First-principles data

crystal & symmetry & theory & formation energy [eV/atom] \\
\hline
Sr3MgN & #221 & DFT (r2SCAN) & -0.36 \\
AgZn2InSe4 & I-42m & AM05 & -0.52 \\